Calculated properties

According to B3LYP-D4/C-PCM with no outer waters, aqueous [Co(NH3)6]³⁺ (octahedral, singlet) has a N-H bond length of the most positive H of 1.025 Å, a zero-point energy of 630.7 kJ/mol and a coordination number of Co of 6. According to PBE0-D3(BJ), the gas-phase reaction WOCl4(NCMe) → WOCl4 + MeCN (NCMe: acetonitrile) has a W-N distance to the leaving ligand in the reactant of 2.398 Å, a total Wiberg-Mayer bond order to the leaving ligand of 0.23, a relaxed force constant of the bond that breaks of 60 N/m, a Bader charge on the leaving ligand in the reactant of 0.06 e and an electronic dissociation energy to unrelaxed fragments of 83 kJ/mol. According to LDA on r²SCAN geometries, slip by 1/2[11-1] on (112) in CuBe [Pm-3m] (remark: not checked against measurements) has a unstable stacking fault energy (relaxed only along the normal) of 861 mJ/m² and a fault energy after the whole slip (relaxed only along the normal) of 413 mJ/m². At the scalar-relativistic r²SCAN level, a two-atom system of uncharged Y and Lu in free space (lowest unrestricted SCF solution located) shows an expectation value of S² (0.8 Å apart) of 2.01, an expectation value of S² (0.9 Å apart) of 2.02, an expectation value of S² (1 Å apart) of 0.00, an expectation value of S² (1.1 Å apart) of 0.00, an expectation value of S² (1.2 Å apart) of 2.01 and an expectation value of S² (1.3 Å apart) of 6.01.